According to r²SCAN, a Ga atom (bonded to 4 O; 3.30 Å from the defect) at an O vacancy (charge +2; the missing O was bonded to 2 In and 1 Ga; nearest metals Ga at 2.1 Å, In at 2.5 Å, In at 2.5 Å, Ga at 2.6 Å and Ga at 3.3 Å) in amorphous InGaZnO4 (remark: such values missed their lab check; a learned potential made the glass) has a quadrupole coupling C_Q of ⁷¹Ga of -20.5 MHz and a field-gradient asymmetry η of 0.35.
According to r²SCAN, a Ga atom (bonded to 5 O; 3.56 Å from the defect) at an O vacancy holding two H (charge 0; as two H on metals; the missing O was bonded to 4 In; nearest metals In at 2.1 Å, In at 2.2 Å, In at 2.6 Å, In at 2.6 Å and In at 3.3 Å) in amorphous In-Ga-Zn oxide (In:Ga:Zn = 4:2:3) (remark: such values missed their lab check; a learned potential made the glass) has a quadrupole coupling C_Q of ⁷¹Ga of 15.9 MHz and a field-gradient asymmetry η of 0.83.
At the LAK on r2SCAN geometries level, a Ga atom (bonded to 5 O; 3.31 Å from the defect) at interstitial H (charge +1; as a hydroxyl; nearest metals Ga at 2.4 Å, Ga at 2.5 Å, Ga at 3.0 Å, Ga at 3.3 Å and Ga at 3.4 Å) in amorphous Ga2O3 (remark: such values missed their lab check; a learned potential made the glass) shows a quadrupole coupling C_Q of ⁷¹Ga of 17.5 MHz.
According to r²SCAN, a Ga atom (bonded to 4 O; 3.53 Å from the defect) at an O vacancy (charge 0; the missing O was bonded to 1 In, 1 Ga and 2 Zn; nearest metals Ga at 1.7 Å, Zn at 1.7 Å, Zn at 1.9 Å, In at 2.8 Å and Ga at 3.5 Å) in amorphous multicomponent oxide with In, Ga and Zn cations in a mole ratio of 1:3:6 (remark: such values missed their lab check; a learned potential made the glass) has a quadrupole coupling C_Q of ⁷¹Ga of 20.8 MHz and a field-gradient asymmetry η of 0.72.
According to r2SCAN with semicore states, a Ga atom (bonded to 6 O at 1.92 to 2.25 Å) in amorphous In-Ga oxide (In:Ga = 3:1) (defect-free, quenched sample 4) (remark: such values missed their lab check; a learned potential made the glass; the sign means little, as η is near 1) has a quadrupole coupling C_Q of ⁷¹Ga of -8.8 MHz.
According to HSE06 on r2SCAN geometries, a Ga atom (bonded to 4 O; 3.99 Å from the defect) at an O vacancy (charge +2; the missing O was bonded to 2 In, 1 Ga and 1 Zn; nearest metals Ga at 1.7 Å, Zn at 2.1 Å, In at 2.4 Å, In at 2.5 Å and In at 3.5 Å) in amorphous multicomponent oxide with In, Ga and Zn cations in a mole ratio of 2:3:1 (remark: such values missed their lab check; a learned potential made the glass; includes a lasting rearrangement of the glass) has a quadrupole coupling C_Q of ⁷¹Ga of 18.4 MHz.
At the LAK on r2SCAN geometries level, a Ga atom (bonded to 4 O; to 5 O without the defect; 2.38 Å from the defect) at an O vacancy (charge 0; the missing O was bonded to 2 In, 1 Ga and 1 Zn; nearest metals In at 1.9 Å, In at 2.2 Å, Ga at 2.4 Å, Zn at 3.0 Å and Zn at 3.4 Å) in amorphous multicomponent oxide with In, Ga and Zn cations in a mole ratio of 2:1:3 (remark: such values missed their lab check; a learned potential made the glass; includes a lasting rearrangement of the glass) shows a quadrupole coupling C_Q of ⁷¹Ga of 23.9 MHz.
According to r²SCAN, a Ga atom (bonded to 4 O at 1.84 to 1.91 Å) in amorphous multicomponent oxide with In, Ga and Zn cations in a mole ratio of 2:1:1 (melt-quench model no. 4, without defects) (remark: such values missed their lab check; a learned potential made the glass) has a quadrupole coupling C_Q of ⁷¹Ga of 12.2 MHz and a field-gradient asymmetry η of 0.71.